{"compound": "BaGe7P12", "space_group": "R-3", "system": "Te substituting for P (site 1 of 2), 1 in 24", "method": "r2SCAN", "cell parameter a [Å]": 12.85, "c-axis lattice parameter [Å]": 9.355, "doped-site bond distance d_avg, averaged over the 3 nearest neighbours [Å]": 2.697, "per-atom volume change ΔV/V0 [%]": 1.662}
{"compound": "L12 Ni3Mn", "system": "In_Mn, substituted fraction x = 1/8", "method": "PBEsol", "density of states within about 0.4 eV of the Fermi energy [states/eV per atom]": 1.138, "degree of spin polarisation around EF [%]": 13.59, "total spin magnetic moment of the cell [μ_B]": 32.96, "highest spin magnetic moment among all atomic sites [μ_B]": 3.154}